* GaAlP₂(112̄0) (P3m1, #156), 9.6 Å thick layer: PBEsol ionization energy 5.62 eV
* Mg₂CdZnS₄(112̄0) (R3̄m, #166), 9.2 Å thick layer: PBEsol ionization energy 5.08 eV
* SnGe3 (R3m), (11-20) surface, 4.2 Å film, hydrogen-capped: r2SCAN+rVV10 ionization energy 5.12 eV
* Mg₂SnSiN₄(100) (I4̄, #82), 4.7 Å thick layer: LDA ionization energy 4.75 eV